Simulation summary

ordered In0.25Ga0.5Al0.25Sb (C2/m) by r2SCAN+SOC -> near-Fermi-level density of states (DOS, window half-width ≈ 0.2 eV) 0.469 states/eV per atom